Simulation summary

When orthorhombic TiMoSe4 (Pmma) is calculated with PBE+D3(BJ), the a is 12.42 Å, the lattice parameter b is 3.329 Å, the unit-cell edge length c is 5.861 Å, the density ρ is 6.298 g/cc, the mean nearest-neighbour distance is 2.529 Å and the mean spacing of neighbouring layers is 6.211 Å.
When the (110) surface of MoReS2Te2 (Imm2) (15.0 Å film) is calculated with GGA-PBE (remark: doubtful: it includes the strain energy of another functional's geometry), the specific surface energy is 0.41 J/m².
We ran r²SCAN on a Ge-for-B substitution (site 3 of 3) in trigonal AlBP2 (P3m1) (1-in-9 replacement) and found that its substitutional energy is 0.26 eV.
We ran r²SCAN on an Al-for-Ge substitution in orthorhombic Li2GeO3 (Cmc21) (1-in-6 replacement) and found that its a is 9.486 Å, its lattice parameter b is 5.480 Å, its unit-cell edge length c is 4.864 Å, its average of the 4 shortest interatomic distances from the doping site is 1.756 Å and its relative change in mean atomic volume is -0.199 %.
When trigonal MgSiN2 (P3m1) is calculated with GGA-PBEsol, the a is 3.086 Å and the unit-cell edge length c is 5.271 Å.
When a P-for-S substitution in orthorhombic Li2S (Immm) ((110)-oriented, in-plane biaxial strain of +3.6%, 1 of 8 sites doped) is calculated with PET-OMat-S (machine-learned potential), the substitutional energy is 3.20 eV.
We ran GGA-PBEsol on the (001) surface of RuTe2 (Pa-3) (12.9 Å film) (remark: doubtful: it includes the strain energy of another functional's geometry) and found that its specific surface energy is 1.01 J/m².
When a cubic BSb(110) slab (F-43m) (slab thickness = 9.2 Å) is calculated with GGA-PBEsol, the electron affinity χ is 4.66 eV.
When an orthorhombic W2MoGe2Si4(010) slab (Imm2) (slab thickness = 9.8 Å) is calculated with GGA-PBE, the specific surface energy is 2.17 J/m².
We ran AM05 on a neutral Si vacancy in FeSi-type RuSi (P213) (32-atom cell, Si-rich) (remark: doubtful: it includes the strain energy of another functional's geometry) and found that its E_form is 3.55 eV.
We ran GGA-PBE on a trigonal K2PtF6(10-10) slab (P-3m1) (slab thickness = 5.1 Å) and found that its ionization energy is 5.56 eV.
We ran rev-vdW-DF2 on hexagonal CrTaSe4 (P-6m2) (remark: doubtful) and found that its density of electronic states g(E) within roughly 0.4 eV on either side of the Fermi level is 0.480 states/eV per atom.
We ran GGA-PBEsol on a 2H delafossite CuInO2(11-20) slab (slab thickness = 6.6 Å) and found that its electron affinity χ is 4.34 eV.
When trigonal Na12Zn2SeS7 (P3m1) is calculated with PET-OMat-S (machine-learned potential), the average volume per atom is 22.3 A^3/atom.
When a monoclinic InGaAlSb3(010) slab (Cm) (slab thickness = 6.6 Å) is calculated with r²SCAN, the ionization energy is 4.89 eV.
When a neutral Te vacancy (site 2 of 8) in triclinic Sb6SeTe8 (P1) (30-atom simulation cell) is calculated with GGA-PBE, the computed E_LUMO − E_HOMO is 0.184 eV.
We ran GGA-PBE on a rocksalt CdS(001) slab (slab thickness = 13.5 Å) (remark: doubtful) and found that its work function Φ is 5.03 eV. In experiments on CdS (wurtzite, P63mc), the work function is 4.4 eV (n-type).
We ran WC on a wurtzite InSb(10-10) slab (slab thickness = 12.1 Å) and found that its ionization energy is 4.50 eV. Experimentally, InSb (F-43m) has an ionisation energy of 4.77 eV (photothreshold).
We ran PET-OMat-S (machine-learned potential) on a neutral P vacancy in Ga2InP2As (Cm) (30-atom cell, from the pure elements) and found that its E_form is 2.70 eV.
We ran GGA-PBE on monoclinic GaAlSe3 (Cc) and found that its m_h* (harmonic average over directions) is 1.181 m_e, its G_Hill is 19.44 GPa, its Young's modulus E in the Hill approximation is 47.21 GPa, its Poisson's ratio from the Hill-averaged bulk and shear moduli is 0.215, its polycrystalline longitudinal sound velocity is 3.555 km/s and its speed of sound (shear waves, polycrystal) is 2.143 km/s.
We ran optB88-vdW on a sheet of W3MoS6Se2 (Cm) (2 layers) (remark: doubtful) and found that its ionization energy is 5.17 eV.
We ran GGA-PBEsol on the (110) surface of fluorite-type PtAl2 (Fm-3m) (6.3 Å film) and found that its specific surface energy is 1.55 J/m².
We ran PBE+D3(BJ) on a 2D sheet of rhombohedral HgSiCSe (R3m) (3-layer stack) and found that its mean nearest-neighbour distance is 2.071 Å, its z_max − z_min of the atomic positions is 15.99 Å and its mean spacing of neighbouring layers is 6.348 Å.
We ran GGA-PBEsol on a neutral Ir vacancy in tetragonal NbRu2Ir (P4/mmm) (32-atom host supercell, chemical potentials taken from the elemental phases) and found that its E_form is 3.61 eV.